Simulation summary

In3Ga5P2As6 [Cm], Se substituting for As (site 2 of 6), 1 in 18 by DFT (LDA) (remark: doubtful: it includes the strain energy of another functional's geometry) → energy of substitution 0.08 eV
SrFeO6I(11-20) surface [#149], 10.4 Å film by PBEsol+DMFT (remark: not the ground state) → largest long-lived d-shell local moment in the paramagnetic state 3.811 μB, largest instantaneous d-shell moment m_inst 3.927 μB
Sc4Si3 [#220], neutral B interstitial defect, 28-atom cell by DFT-r2SCAN → density of states within about 0.4 eV of the Fermi energy 0.420 states/eV per atom
YSn3, slab cut parallel to the (111) plane, about 11 Å thick, with Ga for the outermost Sn by DFT-PBEsol → work function Φ 3.78 eV